DFT results

A surface O atom (bonded to Si, and to Ti of the adsorbate; 0.2 Å below the adsorbate-free surface's top heavy atom) beside the adsorbed product of the step O-Ti(C5Me5)(OMe)2* + O3 → O-Ti(OMe)2(C5Me5O3)* (earlier: Ti(C5Me5)(OMe)3 binds at O-H and loses OMe as MeOH) on (101) surface of α-cristobalite SiO$_2$ with a single-silanol density of 4.9 nm⁻² (coverage 0.61 per nm²) was studied in r²SCAN ΔSCF on r²SCAN+rVV10 geometries (remark: its lab check passed, but had no case like this; the product may have lower forms), where its O 1s binding energy (referenced to the vacuum level of the adsorbate-free surface, calibrated to one measured line) equals 536.86 eV, its E$_B$(O 1s) − E$_B$(substrate O 1s) equals -1.11 eV, its initial-state term of ΔE$_B$(O 1s) relative to the substrate line equals -0.12 eV and its O 1s final-state shift vs. the substrate line equals -0.99 eV.
A surface O atom (bonded to H and Zr, and to Mo of the adsorbate; 0.2 Å above the adsorbate-free surface's top heavy atom) beside intact adsorbed MoOCl4 on monoclinic ZrO$_2$($\bar{1}$11) hydroxylated to 4.5 bridged OH groups/nm² (coverage 0.75 per nm²) was studied in HSE06 ΔSCF on r²SCAN+rVV10 geometries (remark: its lab check passed, but had no case like this; a bond of the surface opens), where its O 1s binding energy (referenced to the vacuum level of the adsorbate-free surface, calibrated to one measured line) equals 536.46 eV and its E$_B$(O 1s) − E$_B$(substrate O 1s) equals 1.82 eV.
Within r²SCAN ΔSCF on r²SCAN+rVV10 geometries, a surface O atom (bonded to 3 Al, and to Ti of the adsorbate; 2.6 Å below the adsorbate-free surface's top heavy atom; one of 3 alike) beside the adsorbed product of the step O-H* + Ti(OiPr)4 → O-Ti(OiPr)3* + iPrOH on chlorinated α-Al$_2$O$_3$(0001) (5.1 terminal Cl/nm², 5.1 bridging OH/nm²) (coverage 0.73 per nm²) (remark: its lab check passed, but had no case like this; the product may have lower forms) is found to have an O 1s binding energy (referenced to the vacuum level of the adsorbate-free surface, calibrated to one measured line) of 538.36 eV, an E$_B$(O 1s) − E$_B$(substrate O 1s) of 0.24 eV, an initial-state term of ΔE$_B$(O 1s) relative to the substrate line of 0.62 eV and an O 1s final-state shift vs. the substrate line of -0.38 eV.
Within r²SCAN ΔSCF on r²SCAN+rVV10 geometries, an O atom (bonded to C, and to 2 Hf of the surface) of intact adsorbed HCOOH on amorphous HfO$_2$ with a surface fluorine density of 6.7 nm⁻² (coverage 0.84 per nm²) (remark: its lab check passed, but had no case like this; one small patch, and a learned potential made the glass; the surface is metastable, as it has a lower form; at best metastable, as a reacted form is lower; a bond of the surface opens) is found to have an O 1s binding energy (referenced to the vacuum level of the adsorbate-free surface, calibrated to one measured line) of 539.08 eV, an E$_B$(O 1s) − E$_B$(substrate O 1s) of 3.45 eV, an initial-state term of ΔE$_B$(O 1s) relative to the substrate line of 2.14 eV and an O 1s final-state shift vs. the substrate line of 1.31 eV.
A surface O atom (bonded to 4 Zn; 1.7 Å below the adsorbate-free surface's top heavy atom) beside reacted HBr (split into Br (on Zn) and H (on O)) on fluorinated wurtzite-phase ZnO(10$\bar{1}$0) carrying 11.9 F/nm² (coverage 0.75 per nm²) was studied in PBEsol ΔSCF on r²SCAN+rVV10 geometries (remark: its lab check passed, but had no case like this; the surface is metastable, as it has a lower form; other products may be lower), where its O 1s binding energy (referenced to the vacuum level of the adsorbate-free surface, calibrated to one measured line) equals 536.95 eV and its E$_B$(O 1s) − E$_B$(substrate O 1s) equals -0.24 eV.
Within HSE06 ΔSCF on r²SCAN+rVV10 geometries, a surface O atom (bonded to 3 In, and to Hf of the adsorbate; 0.3 Å below the adsorbate-free surface's top heavy atom) beside intact adsorbed Hf(NEtMe)4 on bare bixbyite In2O3(111) (coverage 0.56 per nm²) (remark: its lab check passed, but had no case like this) is found to have an O 1s binding energy (referenced to the vacuum level of the adsorbate-free surface, calibrated to one measured line) of 535.09 eV and an E$_B$(O 1s) − E$_B$(substrate O 1s) of 0.19 eV.
Within PBEsol ΔSCF on r²SCAN+rVV10 geometries, a surface O atom (bonded to C of the adsorbate; 2.3 Å above the adsorbate-free surface's top heavy atom) beside reacted Cr(CO)6 (split into C4CrO4 (on Ir), CO2 (with O from the slab, with no bond to the surface) and CO (on Ir)) on (2×2) phase of fcc-site O on Ir(111) at 1/4 ML coverage (coverage 0.98 per nm²) (remark: its lab check passed, but had no case like this; other products may be lower) is found to have a binding energy of the O 1s photoemission line (zero at the Fermi level, calibrated using one measured line) of 533.38 eV.
Within r²SCAN ΔSCF, an O atom (bonded to 3 Hf at 1.99 to 2.31 Å; 2.7 Å from the defect's centre; 4.0 Å into the amorphous HfO2 from the electrode's outer plane) at interstitial O (1.9 Å into the amorphous HfO2 from the electrode's outer plane) in a stack of amorphous HfO2 between TiN(001) electrodes (remark: atoms' shifts narrowly missed their lab check; one small model of the interface; the stack has a lower, rebuilt form; includes a wider rearrangement of the stack; atoms move off their sites; the oxide's binding energies are probably too high) is found to have an O 1s CEBE (zero at E$_F$, scale calibrated to one measured line) of 530.69 eV.
Within HSE06 ΔSCF on r²SCAN+rVV10 geometries, a surface O atom (bonded to Ta; accepting an H bond from N; 0.4 Å below the adsorbate-free surface's top heavy atom) beside reacted SiMe3(NMe2) (turned into C5H16NSi (with H from the slab, with no bond to the surface)) on a-Ta$_2$O$_5$ with OH coverage of 4.7 nm⁻² (coverage 0.79 per nm²) (remark: its lab check passed, but had no case like this; one small patch, and a learned potential made the glass; the surface is metastable, as it has a lower form; other products may be lower) is found to have an O 1s binding energy (referenced to the vacuum level of the adsorbate-free surface, calibrated to one measured line) of 534.87 eV and an E$_B$(O 1s) − E$_B$(substrate O 1s) of -0.45 eV.
Within HSE06 ΔSCF on r²SCAN+rVV10 geometries, a surface O atom (bonded to 4 La; 0.7 Å below the adsorbate-free surface's top heavy atom) beside intact adsorbed hexafluoroacetylacetone (enol) on La$_2$O$_3$(0001) (hexagonal phase, clean surface) (coverage 0.83 per nm²) (remark: its lab check passed, but had no case like this; a little less sure, as it converged slowly) is found to have an O 1s binding energy (referenced to the vacuum level of the adsorbate-free surface, calibrated to one measured line) of 533.02 eV.
Within PBEsol ΔSCF on r²SCAN+rVV10 geometries, an O atom (in C11H10Co2O5; bonded to C, and to 3 Mo of the surface) of the adsorbed product of the step CCTBA → CO* + C11H10Co2O5* (CCTBA dissociates at its Co-C bond) on bare Mo(110) (coverage 0.89 per nm²) (remark: its lab check passed, but had no case like this; the product may have lower forms) is found to have a binding energy of the O 1s photoemission line (zero at the Fermi level, calibrated using one measured line) of 532.09 eV.